DFT results

formula & symmetry & case & theory & remark & result \\
\hline
zinc-blende InP & F-43m & Cl migration by the interstitial mechanism, path: the lowest for long-range travel, charge +1 & DFT (r2SCAN) & this method missed its lab check & lowest principal value of the saddle's elastic dipole less the ground state's orientation average (positive if it expands the crystal) -1.9 eV; middle principal value of the saddle's elastic dipole less the ground state's orientation average (positive if it expands the crystal) 2.7 eV; highest principal value of the saddle's elastic dipole less the ground state's orientation average (positive if it expands the crystal) 3.4 eV \\
gas-phase reaction WF5 → WF4 + F & - & - & ωB97M(2)//PBE0-D3(BJ) & - & reaction enthalpy at 298 K 439.5 kJ/mol \\
amorphous SiO$_{2}$ film surface with an areal OH density of 4.1/nm² & - & reaction O-H* + hexyne → O-(hexyne·H)* (hexyne = 3-hexyne), A = 1.45 nm², P = 10 Pa & transition-state theory on r²SCAN+rVV10 & this method missed its lab check on sticking probabilities; one patch of a glass that a learned potential made; the slab has a lower form & log10 of the net rate per site in s⁻¹, ignoring competing reactions (150 °C) -8.7; log10 of the net rate per site in s⁻¹, ignoring competing reactions (250 °C) -7.3; log10 of the net rate per site in s⁻¹, ignoring competing reactions (350 °C) -6.3; log10 of the net rate per site in s⁻¹, ignoring competing reactions (450 °C) -5.6 \\
MoSi2 & I4/mmm & free-standing 1.06 nm diameter [100] nanowire, 21 atoms per repeat, as Mo7Si14 & PBEsol + non-self-consistent spin-orbit coupling on rescaled r²SCAN geometries & functionals differ widely on its moments; its moments gain little, and may vanish with more k-points & density of states at the Fermi level 0.484 states/(eV atom) \\